{"formula": "B₃PS₃", "sg": "C222₁", "xc": "r2SCAN", "calculated band gap [eV]": 1.5}
{"formula": "TcGaAl", "sg": "P3₂12", "xc": "r²SCAN+rVV10", "energy above competing phases [meV/atom]": 21, "states at Fermi level [per eV per atom]": 0.63}
{"formula": "BaIr₄Al₄", "sg": "P4/nmm", "xc": "r²SCAN+rVV10", "bulk modulus [GPa]": 76}
{"formula": "Ni4GaSb3", "sg": "Pmm2", "xc": "r2SCAN", "formation energy [eV/atom]": -0.3}
{"formula": "LiSb₃O₈", "sg": "P2₁/c", "xc": "HSE06", "formation energy [eV/atom]": -1.5}
{"formula": "Fe₆Si₂P", "sg": "P-62m", "case": "(10-11)-oriented surface", "xc": "r2SCAN", "surface energy [J/m2]": 1.8}
{"formula": "Zn₂Mn₃O₈", "sg": "P4₃32", "xc": "r²SCAN+U", "magnetic moment [μB/atom]": 0.7}
{"formula": "NaPd₂Pt₆Si₆", "sg": "Cmm2", "xc": "r2SCAN", "magnetic moment [μB/atom]": 0.0}
{"formula": "LaAsP₄", "sg": "P2₁/m", "xc": "HSE06", "calculated least direct gap [eV]": 1.40, "calculated band gap with spin-orbit coupling [eV]": 0.63}
{"formula": "Sr₃HgIn₈I₃₂", "sg": "C2/m", "xc": "optB86b-vdW", "density [g/cm³]": 4.68, "energy above competing phases [meV/atom]": 35}
{"formula": "La4NiAl", "sg": "F-43m", "case": "(111) surface", "xc": "r2SCAN", "surface energy [J/m2]": 0.9}
{"formula": "FeNi7N", "sg": "Pmma", "case": "(001) surface", "xc": "r2SCAN", "remark": "on (001), O next to Ni, H to N", "energy of H2O's fragments side by side in r2SCAN [eV]": 0.29}
{"formula": "ZnGeP₂ (ZGP)", "sg": "P-4m2", "xc": "HSE06", "calculated band gap [eV]": 0.9, "observed": "ZnGeP2 (I-42d): band gap = 2.2 eV"}
{"formula": "Tm₅GaTe₄", "sg": "C2/m", "xc": "r2SCAN", "bulk modulus [GPa]": 64}
{"formula": "Ni₉Zn₂Ga₇", "sg": "P-31m", "xc": "r2SCAN", "volume [Å³/atom]": 12}
{"formula": "Be₂GeCN₄", "sg": "I-4", "case": "(110)-oriented surface", "xc": "r2SCAN", "surface energy [J/m2]": 2.0}
{"formula": "MoPt2-type VNi₂", "xc": "r2SCAN", "mean energy of a set of vacancies [eV]": 2.11}
{"formula": "Ti₄Co₄SnSb₃H", "sg": "Cm", "xc": "r2SCAN", "volume [Å³/atom]": 16}
{"formula": "AlZr₃Si₂Se₃", "sg": "P-4m2", "xc": "r2SCAN", "bulk modulus [GPa]": 111}
{"formula": "CsBa₃Mg₇Al₉N₁₆", "sg": "P1", "xc": "HSE06", "calculated least direct gap [eV]": 3.72}
{"formula": "Nb₂Se₃", "sg": "P2₁/m", "case": "(10-1)-oriented surface", "xc": "RPBE", "adsorption energy of CO by RPBE [eV]": -0.79}
{"formula": "NbFe6Ge6", "sg": "Immm", "xc": "r2SCAN", "magnetic moment [μB/atom]": 0.0}
{"formula": "L21 Co₂FeSi", "case": "H in an interstitial position", "xc": "r2SCAN", "change of the cell's net moment with one H atom added [μB]": 0.37}
{"formula": "Ca₂As₂O₇ (calcium pyroarsenate)", "sg": "C2/c", "xc": "r2SCAN", "hole self-trapping energy [eV]": 1.13, "depth of the self-trapped hole's level [eV]": 2.77, "depth of the level of a hole self-trapped on O [eV]": 2.77}
{"formula": "TiGe", "sg": "Pnma", "xc": "PBEsol", "density [g/cm³]": 6.41, "energy above competing phases [meV/atom]": 31, "states at Fermi level [per eV per atom]": 0.23, "observed": "TiGe (orthorhombic, Pmm2): density = 5.86 g/cm³"}
{"formula": "LaTh₃C₄", "sg": "Pm-3m", "xc": "r²SCAN+rVV10", "bulk modulus [GPa]": 136}
{"formula": "Sc₄BiSb₃", "sg": "Pm-3m", "xc": "r2SCAN", "calculated band gap [eV]": 0.0}
{"formula": "rhombohedral indium(III) oxide", "xc": "QSGW with the vertex", "band gap by QSGW with the vertex [eV]": 3.83, "least direct gap by QSGW with the vertex [eV]": 3.85, "observed": "optical gap = 3.7 eV (corundum (α)); In2O3 (cubic, Ia-3): band gap = 2.8 eV"}
{"formula": "TiFeCo₂", "sg": "P4/mmm", "xc": "r2SCAN", "density [g/cm³]": 7.42, "energy above competing phases [meV/atom]": 15, "cohesive energy [eV/atom]": 5.00, "states at Fermi level [per eV per atom]": 0.35}
{"formula": "quadruple perovskite CeCu₃Mn₄O₁₂", "xc": "r2SCAN", "magnetic moment [μB/atom]": 0.5}
{"formula": "Y3Co2B2N3", "sg": "I4/mmm", "xc": "r2SCAN", "magnetic moment [μB/atom]": 0.0}
{"formula": "CaNbO₃", "sg": "Pnma", "xc": "PBEsol", "magnetic moment [μB/atom]": 0.0}